Computed values

At the RPBE on rescaled r2SCAN geometries level, a Cl_i center in cubic WN (tungsten mononitride) (space group Pm-3m) (host N forced off its site and replaced there by Cl, exposed to 1 bar Cl2 gas, compound formation suppressed) (remark: not checked against measurements; the lowest interstitial has a host atom off its site, which may take a high barrier to reach; in the undisturbed crystal it would dissolve less, bind to vacancies much more strongly and perhaps move faster) shows a common logarithm of the equilibrium Cl-to-host atom ratio in solid solution at 100 °C of -53.5, a common logarithm of the equilibrium Cl-to-host atom ratio in solid solution at 400 °C of -31.5 and a common logarithm of the equilibrium Cl-to-host atom ratio in solid solution at 800 °C of -21.3.
According to DFT-r2SCAN, a Zn atom (bonded to 4 O; to 5 O without the defect; 3.65 Å from the defect) at an O vacancy (charge +2; the missing O was bonded to 1 In, 1 Ga and 1 Zn; nearest metals Zn at 2.7 Å, Zn at 2.7 Å, Ga at 2.8 Å, In at 3.1 Å and Ga at 3.6 Å) in amorphous In-Ga-Zn oxide (In:Ga:Zn = 2:1:2) (remark: such values missed their lab check; a learned potential made the glass; includes a lasting rearrangement of the glass; the sign means little, as η is near 1) has a C_Q(⁶⁷Zn) of 17.2 MHz and an electric-field-gradient (EFG) asymmetry η of 0.95.
According to LAK on r2SCAN geometries, an O atom (bonded to 2 In and 2 Zn; to 2 In and 1 Zn without the defect; 1.81 Å from the defect) at an O vacancy (charge +2; the missing O was bonded to 2 In and 2 Zn; nearest metals Zn at 1.8 Å, In at 2.3 Å, In at 2.3 Å, Zn at 2.8 Å and Ga at 3.3 Å) in amorphous In-Ga-Zn-O (In:Ga:Zn = 1:1:2) (remark: such values missed their lab check; a learned potential made the glass; the sign means little, as η is near 1) has a ¹⁷O quadrupolar coupling constant C_Q of 2.52 MHz.
According to RPBE at r2SCAN's lattice, the (V_O + Al_La) complex in A-lanthanum oxide (charge +1, at a 6-fold site of O, C1 but nearly Cs symmetry, local vibrational mode: the highest of 4) (remark: its lab check passed, but had no case like this) has a harmonic wavenumber of 646 cm-1.
According to r2SCAN with semicore states, an O atom (bonded to 4 In at 2.11 to 2.24 Å) in amorphous In-Ga-Zn-O (In:Ga:Zn = 10:1:1) (undefected host, quenched structure no. 7) (remark: such values missed their lab check; a learned potential made the glass) has a ¹⁷O quadrupolar coupling constant C_Q of -2.39 MHz.
According to DFT-PBEsol, the band of the torsion of OH bonded to Si (one mode per cell) at the reacting site before the step O-HfBr3* + H → O-HfBr2* + HBr (earlier: HfBr4 binds at O-H and loses Br as HBr) on low-cristobalite SiO2(101) (single-silanol coverage: 4.9 nm⁻²) (simulation cell of 1.6 nm²) (remark: not checked against measurements) has an IR intensity per cell with the field normal to the surface of 1.8 km/mol.
According to rev-vdW-DF2, a van der Waals heterostructure of monolayer GaS on polar monolayer Ga2Te3 (α-In2Se3 structure) (cells: 2×2 on √3×√3, twist: 30°, polar layer: strained to match, dipole away from GaS, sixfold side at the interface) (remark: not checked against measurements) has a calculated energy gap of 0.2 eV.
At the r2SCAN+rVV10 level, HF/fluorinated Y2O3(111) (bixbyite, 3.1 HF per nm² adsorbed on a surface with 3.1 bridging F per nm²) (cell area 1.94 nm²) (remark: a rebuilt layer, which a real surface needn't reach) shows a vacuum-level shift ΔE_vac from the unmodified surface, with the slab-interior potential as reference of -1.10 eV.
According to RPBE//rev-vdW-DF2, the reaction Ti(N(CH3)2)2Cl2* → Ti(N(CH3)2)Cl2* + N(CH3)2* on Si-terminated C49-TiSi2(021) (axes a < c < b) has a transition-state energy relative to the gas-phase reactant of 0.73 eV.
According to r2SCAN ΔSCF on r2SCAN+rVV10 geometries, an N atom (in C2H6N; bonded to 2 C, and to Ga and In of the surface) of the adsorbed product of the step Hf(NMe2)3* → Hf(NMe2)2* + NMe2* (earlier: Hf(NMe2)4 dissociates at its bond to NMe2) on bare a-InGaZnO4 (θ = 0.86 nm⁻²) (remark: not checked against measurements; one small patch, and a learned potential made the glass; the product may have lower forms) has a shift of the nitrogen 1s binding energy from that of nitrogen bonded to 2 C and one Hf in tetrakis(dimethylamino)hafnium vapour of 1.98 eV, a ΔBE_initial(N 1s) relative to N bound to 2 C and Hf in gas-phase TDMAHf of 3.19 eV and a ΔBE_final-state(N 1s) vs. N bonded to 2 C and Hf in Hf(NMe2)4(g) of -1.21 eV.
At the DFT-r2SCAN level, an O atom (bonded to 4 In; 2.87 Å from the defect) at an O vacancy with one H 3.4 Å away (charge -1; as H on metal; the missing O was bonded to 3 In and 1 Zn; the metals nearest to the vacant site are In at 1.7 Å, In at 2.0 Å, In at 2.4 Å, In at 2.5 Å and Zn at 3.7 Å) in amorphous In-Zn mixed oxide with a molar In-to-Zn ratio of 5:1 (remark: not checked against measurements; a learned potential made the glass; the structure isn't a minimum in HSE06; it may ionize in a larger cell; metals trap two of the electrons, and in HSE06 such forms are almost never as stable as charge +1; without the cell's charged background, about 0.2 eV higher per unit of positive charge; with the core hole its sign may differ) shows a ΔE_B(O 1s, initial state) with respect to the pristine-film O average of 0.10 eV and an initial-state oxygen 1s core-electron binding energy minus that of the same atom without the defect of -0.08 eV.
According to DFT-HSE06, interstitial O in amorphous In-Zn oxide (In:Zn = 1:5) (at a site where it rests at charge 0 as a peroxide ion, with O bonded to In at 2.16 Å, In at 2.21 Å, and O bonded to Zn at 1.97 Å, Zn at 2.00 Å) (remark: a learned potential made the glass; not checked against measurements, and a related check on crystals missed; one site in one model; includes a lasting rearrangement of the glass) has a transition level ε(-2/0) measured from the VBM of 1.07 eV.
According to HSE06 ΔSCF on r2SCAN geometries, the (Cu_i + Zr_Hf) complex in monoclinic hafnium oxide (space group P2_1/c) (charge +3, atom: O with 1 Cu at 1.83 Å, 2 Hf at 2.18 to 2.20 Å and 1 Zr at 2.32 Å, 1.8 Å from the defect) (remark: such values missed their lab check) has an O 1s BE shift referenced to the same crystallographic site in the pristine host of 1.61 eV and an O 1s binding energy minus its site-averaged value in the defect-free lattice of 1.35 eV.
At the binary-encounter-Bethe (BEB) theory on G0W0 levels//ωB97X-D3(BJ) level, gaseous ZnEt(OMe) (name: ethyl(methoxo)zinc) (remark: not checked against measurements) shows a total electron impact ionisation cross-section at 10 eV of 0.0433 Å², a total electron impact ionisation cross-section at 12 eV of 0.573 Å², a total electron impact ionisation cross-section at 15 eV of 1.79 Å², a total electron impact ionisation cross-section at 20 eV of 4.65 Å², a total electron impact ionisation cross-section at 30 eV of 8.94 Å² and a total electron impact ionisation cross-section at 50 eV of 12.7 Å².
At the DFT-r2SCAN level, a Si_i center in cubic zinc sulfide (remark: this charge state isn't settled) shows a Si–S nearest-neighbour bond length for charge 0 of 2.03 Å and a Si–S nearest-neighbour bond length for charge -1 of 2.10 Å.
According to DFT-r2SCAN, a freestanding [100]-oriented nanowire, 0.94 nm in diameter, of tetragonal Al3Zr (zirconium trialuminide) (space group I4/mmm) (D0₂₃ structure, 16 atoms per repeat unit, composition Al12Zr4) (remark: magnetic here, unlike the bulk, perhaps spuriously) has a mean bond-length relaxation (d_relaxed − d_ideal)/d_ideal from the ideal cut of -2.0 % and a max. NW cross-sectional width (nucleus to nucleus) of 8.3 Å.
At the DFT-r2SCAN level, CdTe (F-43m) with P on 3.12% of the Te sites (4.5×10²⁰ cm⁻³) (periodic array of neutral dopants, at the undoped r2SCAN+rVV10 lattice, no spin-orbit coupling) (remark: not checked against measurements) shows a VBM position above E_F in the charged, jellium-compensated undoped cell with the same hole count of 0.126 eV.
At the r2SCAN ΔSCF on r2SCAN+rVV10 geometries level, a surface O atom (bonded to 2 Zr, and to Al of the adsorbate; level with the adsorbate-free surface's top heavy atom) beside intact adsorbed AlEt3 on bare monoclinic ZrO2(-111) (coverage 0.75 per nm²) (remark: its lab check passed, but had no case like this) shows an O 1s core ionization energy (relative to the vacuum level of the surface with no adsorbate, calibrated using one experimental peak) of 534.91 eV, an oxygen 1s core-electron binding energy shift (ΔCEBE) from the same level in the substrate of -0.24 eV, an O 1s initial-state shift vs. the substrate line of -0.66 eV and a final-state (screening) contribution to the O 1s binding energy shift from the substrate line of 0.42 eV.
According to rev-vdW-DF2, the reaction Al(N(CH3)2)2Cl* → Al(N(CH3)2)2* + Cl* on Al/Cu-terminated θ-CuAl2(101) (remark: this method puts whole depositions too far uphill) has a ΔE_rxn (species adsorbed separately) of 0.47 eV.
According to r2SCAN+rVV10, the reaction CBr4(g) → CBr3* + Br* (dissociative adsorption; CBr3 goes to the Al adatom and Br to the N rest atom) at an adatom and the nearest rest atom (bare Al and bare N) on clean Al-adatom AlN(000-1)-(2×2) surface (surface supercell of 1.00 nm²) (remark: not checked against measurements) has a product energy referenced to the separated reactants of -2.61 eV.
At the PW6B95-D3(BJ)//ωB97X-D3(BJ) level, the product adduct in the gas-phase ligand-exchange reaction of ZrHF3 with SiH4 to give ZrH2F2 and SiH3F (2S+1 = 1) (remark: not checked against measurements) shows a ΔH_298 with respect to the isolated reactants of 69.8 kJ/mol.
According to DFT-r2SCAN, Ca on Ga's site next to interstitial Be in wurtzite GaN (space group P63mc) (charge +1, atom: Be with 3 N at 1.59 to 1.67 Å and 5 Ga at 2.21 to 2.53 Å, part of the defect) has a net Bader charge on Be in the ground state of 1.67 e.
According to r2SCAN+rVV10, an In cluster of 2 atoms on the Si(111) surface, each top Si site bearing a single CH3 (energetically preferred flat adsorption geometry) has a minimum In–In distance within the cluster of 3.02 Å, a d_min to surface H of 2.88 Å, an overall charge state of the cluster from Bader charge analysis of 0.05 e, a sum of the Hirshfeld spin moments of the cluster atoms of 1.8 Bohr magnetons and a cluster–support adhesion energy, E_adh (gas-phase cluster fixed in the adsorbed geometry as reference, positive for binding) of 0.46 eV.
According to DFT-r2SCAN, a Ga atom (bonded to 4 O; 2.98 Å from the defect) at an O vacancy (charge +2; the missing O was bonded to 3 Ga; nearest metals Ga at 1.6 Å, Ga at 2.3 Å, Ga at 3.0 Å, Ga at 3.2 Å and Ga at 3.3 Å) in amorphous In-Ga-Zn-O (In:Ga:Zn = 1:4:1) (remark: not checked against measurements; a learned potential made the glass; includes a lasting rearrangement of the glass; without the cell's charged background, about 0.2 eV higher per unit of positive charge; with the core hole its sign may differ) has a ΔE_B(Ga 1s, initial state) with respect to the pristine-film Ga average of -0.03 eV and an initial-state gallium 1s core-electron binding energy minus that of the same atom without the defect of -0.02 eV.